{"compound": "rhombohedral CdMg3TeS3", "space_group": "R3m", "system": "-0.5% uniaxial strain along [11-20]", "method": "PET-OMat-S (machine-learned potential)", "volume [A^3/atom]": 26.3}
{"compound": "tetragonal intermetallic BaAuZnGa2", "space_group": "I-4m2", "method": "DFT (LDA)", "formation enthalpy [eV atom⁻¹]": -0.47}
{"compound": "rhombohedral intermetallic LaAuMn2", "space_group": "R3m", "method": "DFT-PBEsol", "remark": "not the ground state", "volume [A^3/atom]": 21.2}
{"compound": "Ba2SrCu6Al3", "space_group": "C2/m", "method": "DFT-HSE06", "bulk modulus B_0 [GPa]": 50}
{"compound": "orthorhombic MgO2 (magnesium dioxide)", "space_group": "Immm", "method": "DFT-r2SCAN", "volume [A^3/atom]": 9.4}
{"compound": "tetragonal intermetallic PtCu2Zn3", "space_group": "P4/mmm", "method": "PET-MAD-S 1.6 (machine-learned potential)", "minimum optical phonon frequency ω_min at the Γ point (imaginary modes negative) [1/cm]": 78.60}
{"compound": "trigonal Ga4In2P3As3", "space_group": "P3m1", "method": "DFT-r2SCAN", "m_h* (harmonic average over directions) [m0]": 0.195}
{"compound": "rhombohedral Sc2TeS", "space_group": "R3m", "system": "-1% biaxial strain in the (11-20) plane", "method": "DFT-PBEsol", "volume [A^3/atom]": 20.0}
{"compound": "SrCaSn2O6", "space_group": "Pmc21", "method": "DFT-HSE06", "calculated electronic band gap [eV]": 3.83}
{"compound": "rhombohedral CdGeIn4O8", "space_group": "R3m", "method": "DFT-PBEsol", "remark": "doubtful: the gap is so narrow that the bands may be inverted", "m_h* (harmonic average over directions) [m0]": 1.498}
{"compound": "monoclinic Ga2In2SSe3", "space_group": "Pm", "method": "HSE06+D3(BJ)", "calculated electronic band gap [eV]": 1.42}
{"compound": "orthorhombic Au2Cs4PSb", "space_group": "Amm2", "method": "r²SCAN+D3(BJ)-ATM", "ε_∞ (isotropic average)": 6.271, "orientationally averaged refractive index in the long-wavelength limit": 2.504}
{"compound": "rhombohedral Ca4N2ClI", "space_group": "R-3m", "system": "+2.4% biaxial strain in the (11-20) plane", "method": "DD-RSH-CAM+SOC", "calculated electronic band gap [eV]": 3.49}
{"compound": "hexagonal intermetallic Ti2RhPtGa2", "space_group": "P-6m2", "system": "+0.8% biaxial strain in the (0001) plane", "method": "DFT-PBEsol", "volume [A^3/atom]": 14.7}
{"compound": "CsPSO2", "space_group": "Immm", "method": "DFT-HSE06", "remark": "doubtful: the cell and its end members may not have kept one structure", "CsPS3–CsPO3 mixing energy (Immm endmembers as reference) [meV atom⁻¹]": 85.45}
{"compound": "tetragonal cesium aluminum hydride Cs2AlH5", "space_group": "P4/mmm", "method": "SevenNet-0 (machine-learned potential)", "bulk modulus B_0 [GPa]": 15}
{"compound": "PdAuNiSn2", "space_group": "P3m1", "system": "+1% biaxial strain in the (10-10) plane, other dimensions held", "method": "DFT-r2SCAN", "density of states within about 0.2 eV of the Fermi energy [states/eV per atom]": 0.381, "E(ε) − E(0) [meV atom⁻¹]": 2.790, "mean in-plane normal stress in the tension-positive convention [GPa]": 2.389}
{"compound": "tetragonal intermetallic Sr2CaAl", "space_group": "P4/mmm", "method": "HISS+SOC", "calculated electronic band gap [eV]": 0.00}
{"compound": "Ag2Al5", "space_group": "C2/m", "system": "on the lattice of Co2Al5", "method": "DFT-PBEsol", "density of states within about 0.2 eV of the Fermi energy [states/eV per atom]": 0.305}
{"compound": "orthorhombic Sr2SnO4 (distrontium stannate)", "space_group": "Cmce", "system": "at 10 GPa", "method": "SCAN+rVV10", "volume [A^3/atom]": 13.8}
{"compound": "cubic titanium silicide Ti3Si", "space_group": "Pm-3n", "method": "r²SCAN+rVV10", "density of states within about 0.2 eV of the Fermi energy [states/eV per atom]": 1.392}
{"compound": "hexagonal intermetallic Be2Nb", "space_group": "P6/mmm", "method": "DFT-HSE06", "volume [A^3/atom]": 11.5}
{"compound": "tetragonal intermetallic CsRbZn2Bi2", "space_group": "P4mm", "method": "DFT-PBEsol", "C33 [GPa]": 19.47, "C44 [GPa]": 6.52, "ν (Hill average)": 0.254, "longitudinal wave velocity of the polycrystalline aggregate [km/s]": 2.174, "S-wave velocity of the polycrystalline material [km/s]": 1.249, "Debye temperature derived from elastic moduli [K]": 128.0}
{"compound": "rhombohedral rubidium iridium selenide RbIrSe2", "space_group": "R3m", "method": "DFT (LDA)", "remark": "doubtful: it includes the strain energy of another functional's geometry", "formation enthalpy [eV atom⁻¹]": -0.62}